First-principles data

According to r2SCAN meta-GGA, orthorhombic Ni$_{17}$Si [Amm2] (pair in the close arrangement) (remark: doubtful: it includes the strain energy of another functional's geometry) has an E(pair) − E(isolated defects) of 0.173 eV. At the r2SCAN meta-GGA level, triclinic ordered Rb$_2$AgAsSe$_{0.5}$S$_{3.5}$ [P1] (two widely spaced dopants) shows an E(pair) − E(isolated defects) of -0.011 eV. According to vdW-DF-C09, Sb12Se2Te21 [R3] (middle pair) (remark: doubtful: it includes the strain energy of another functional's geometry) has an E(pair) − E(isolated defects) of -0.333 eV. According to PET-MAD-S 1.6 (machine-learned potential), monoclinic Rh$_8$PbGe$_5$Si$_2$ [Pm] (two widely spaced dopants) has an E(pair) − E(isolated defects) of -0.156 eV. At the HSE06 hybrid DFT level, monoclinic Zn$_2$Pt$_{16}$Si$_9$ [Cm] (intermediate pair) (remark: doubtful: it includes the strain energy of another functional's geometry) shows an E(pair) − E(isolated defects) of 0.476 eV. According to PET-MAD-S 1.6 (machine-learned potential), rhombohedral CaSb$_7$Te$_6$ [R3m] (two widely spaced dopants) has an E(pair) − E(isolated defects) of 1.839 eV. According to OFR2, monoclinic YMg$_7$C$_8$N$_{16}$ [C2/m] (intermediate pair) (remark: doubtful: it includes the strain energy of another functional's geometry) has an E(pair) − E(isolated defects) of -1.898 eV. At the DFT-LDA level, triclinic Mg$_9$AlPd$_4$Cu$_2$ [P1] (pair in the close arrangement) (remark: doubtful: it includes the strain energy of another functional's geometry) shows an E(pair) − E(isolated defects) of 0.133 eV.